DFT-HSE06 run on zinc blende ZnSe finished: net spin moment = 0.0 μB per atom
r2SCAN+U run on CaLaFeWO₆ (space group P2₁) finished: net spin moment = 0.0 μB per atom
r2SCAN+U run on Sr₁₆CoSc₇W₈O₄₈ (space group P1) finished: net spin moment = 0.0 μB per atom
r2SCAN+rVV10 run on KZnBi (space group P6̄m2) finished: net spin moment = 0.0 μB per atom
DFT-r2SCAN run on Y₂PSe (space group I4₁/amd) finished: net spin moment = 0.0 μB per atom
DFT-r2SCAN run on Hf₅TaC₆ (space group C2/m) finished: net spin moment = 0.0 μB per atom
r2SCAN+rVV10 run on ZrTe₅ (space group Cmcm) finished: net spin moment = 0.0 μB per atom
r2SCAN+U run on Cs₂NiO₂ (space group I4/mmm) finished: net spin moment = 0.0 μB per atom
DFT-r2SCAN run on BaSr₂Al₅ (space group P6₃/mmc) finished: net spin moment = 0.0 μB per atom
DFT-HSE06 run on YZnAsO (space group P4/nmm) finished: net spin moment = 0.0 μB per atom
r2SCAN+rVV10 run on LaCuO3 (space group R-3c) finished: net spin moment = 0.0 μB per atom
DFT-r2SCAN run on Zn₈RuTa₇O₂₈ (space group P1) (remark: the magnetic order is undecided) finished: net spin moment = 0.1 μB per atom